- PdPtSn2 [P-3m1, No. 164], (11-20) surface: learned potential, on a structure that it relaxed and DFT didn't machine-learning force field (MLFF) adsorption energy ΔE_ads of C at a geometry relaxed only with the MLFF 4.05 eV, MLIP adsorption energy of CH3 at the MLIP-relaxed geometry, without DFT relaxation 0.53 eV, E_ads(C) − E_ads(CH3) (ML potential energies and geometry, not DFT-relaxed) 3.52 eV
- Rh4Ga3Ge [Im-3m, No. 229], (110) surface: learned potential, on a structure that it relaxed and DFT didn't machine-learning force field (MLFF) adsorption energy ΔE_ads of C at a geometry relaxed only with the MLFF 3.65 eV, MLIP adsorption energy of CH3 at the MLIP-relaxed geometry, without DFT relaxation 0.85 eV, E_ads(C) − E_ads(CH3) (ML potential energies and geometry, not DFT-relaxed) 2.80 eV
- HfPd3 [P63/mmc], (0001) surface: learned potential, on a structure that it relaxed and DFT didn't machine-learning force field (MLFF) adsorption energy ΔE_ads of C at a geometry relaxed only with the MLFF 3.83 eV, MLIP adsorption energy of CH3 at the MLIP-relaxed geometry, without DFT relaxation 0.51 eV, E_ads(C) − E_ads(CH3) (ML potential energies and geometry, not DFT-relaxed) 3.31 eV
- Ho2NiAu2Sb2 [P-4m2], (001) surface: learned potential, on a structure that it relaxed and DFT didn't machine-learning force field (MLFF) adsorption energy ΔE_ads of C at a geometry relaxed only with the MLFF 3.24 eV, MLIP adsorption energy of CH3 at the MLIP-relaxed geometry, without DFT relaxation 0.72 eV, E_ads(C) − E_ads(CH3) (ML potential energies and geometry, not DFT-relaxed) 2.51 eV
- RhPtSb2 [P-3m1], (10-10) surface: learned potential, on a structure that it relaxed and DFT didn't machine-learning force field (MLFF) adsorption energy ΔE_ads of C at a geometry relaxed only with the MLFF 4.12 eV, MLIP adsorption energy of CH3 at the MLIP-relaxed geometry, without DFT relaxation 0.75 eV, E_ads(C) − E_ads(CH3) (ML potential energies and geometry, not DFT-relaxed) 3.36 eV
- LaPdIn2 [Cmcm, No. 63], (010) surface: learned potential, on a structure that it relaxed and DFT didn't machine-learning force field (MLFF) adsorption energy ΔE_ads of C at a geometry relaxed only with the MLFF 2.91 eV, MLIP adsorption energy of CH3 at the MLIP-relaxed geometry, without DFT relaxation 0.71 eV, E_ads(C) − E_ads(CH3) (ML potential energies and geometry, not DFT-relaxed) 2.20 eV
- SmNiSb2 [P4/nmm, No. 129], (001) surface: learned potential, on a structure that it relaxed and DFT didn't machine-learning force field (MLFF) adsorption energy ΔE_ads of C at a geometry relaxed only with the MLFF 3.71 eV, MLIP adsorption energy of CH3 at the MLIP-relaxed geometry, without DFT relaxation 0.66 eV, E_ads(C) − E_ads(CH3) (ML potential energies and geometry, not DFT-relaxed) 3.04 eV